Computed values

Within r2SCAN+rVV10, a surface O atom (bonded to 3 Ir, and to B of the adsorbate; level with the adsorbate-free surface's top heavy atom) beside intact adsorbed BMe3 on Ir(111), with a quarter layer of O in fcc hollows (2×2) (coverage 0.98 per nm²) is found to have a smallest bonded O–Ir distance of 2.06 Å, a maximum bond distance r_max(O–Ir) of 2.07 Å and an O–B bond length to the adsorbate of 1.67 Å.